formula & case & theory & remark & net growth per cycle (GPC) of Mo at 200 °C [atoms/nm²] & net growth per cycle (GPC) of Mo at 300 °C [atoms/nm²] & net growth per cycle (GPC) of Mo at 400 °C [atoms/nm²] \\
\hline
thermal ALD of Mo on Mo(111) from MoCl4, then H2O & doses: 10 Pa for 2 s then 100 Pa for 10 s, with 5 s purges & a mean-field microkinetic model on optB88-vdW//rev-vdW-DF2 (worse than guessing on published processes) & this model missed its lab check; saturation is unsure, as dense layers rebuild the surface; no growth of Mo, with solid MoO2 favoured; that may be false, as this functional puts deposition too far uphill & 0.00 & 0.00 & 0.00 \\